DFT results

When Cr6CoNi [P-6m2] is calculated with PET-OMat-S (machine-learned potential), the volume is 11.5 Å^3/atom.
We ran HSE on K4Na2PBi [P-6m2] and found that its volume is 35.1 Å^3/atom.
We ran r²SCAN+D3(BJ)-ATM on Hf3Ti3CN2 [P31m] and found that its volume is 14.1 Å^3/atom.
When Cs2PtCl4IBr [I4mm] is calculated with r²SCAN, the volume is 33.2 Å^3/atom.